Computed values

| Formula | Space group | Case | Theory | Result |
|---|---|---|---|---|
| NaTaO3 (sodium tantalum oxide) | R-3 | - | r2SCAN | ⟨ε_∞⟩ 3.506; static refractive index n(0) averaged over directions 1.872; double refraction (n_e − n_o) -0.317 |
| tungsten ruthenium nitride WRuN | P4/nmm | (1 0 0) face, slab thickness = 7.0 Å | PET-OMat-S (machine-learned potential) | specific surface energy 2.94 J m⁻² |